the reaction Ru(hfac)2(CO)2* + H* → Ru(hfac)(CO)2* + Hhfac* on Ru(0001) precovered with 5.0 H per nm² (1.59 nm² cell, Hhfac: hexafluoroacetylacetone (enol), hfac: hexafluoroacetylacetonate) was studied in harmonic transition-state theory on r2SCAN+rVV10//rev-vdW-DF2 (remark: the same calculation in rev-vdW-DF2 missed its lab check on clean surfaces' barriers; the layer rearranges into a higher form than its reference, and a lower one may exist; the search may have missed a lower arrangement of the layer; DFT didn't follow the whole path; may be too fast, as any rise to the separated fragments isn't counted), where its log₁₀(k_1/s⁻¹), forward step, per site with θ = 1 for each adsorbed reactant, T = 200 °C equals -0.2, its log₁₀(k_1/s⁻¹), forward step, per site with θ = 1 for each adsorbed reactant, T = 300 °C equals 2.3 and its log₁₀(k_1/s⁻¹), forward step, per site with θ = 1 for each adsorbed reactant, T = 400 °C equals 4.1.